[DFT-r2SCAN] Pb4SSe2Te (space group C2/m), (001) in-plane biaxial strain of +0.75%: computed electronic band gap = 0.82 eV